## CdSe (Cmc2₁, #36), neutral cadmium self-interstitial (Cdᵢ), biaxially strained by -0.8% in the (112̄0) plane, supercell of 32 atoms, cadmium-rich
r²SCAN results
remark: doubtful: it includes the strain energy of another functional's geometry
formation energy E_f: 2.23 eV

## SnO (Pmn2₁, #31), 2D form, 1L
PET-OMAD-S+D3(BJ) (machine-learned potential) results
cleavage energy E_cl: 0.60 J/m^2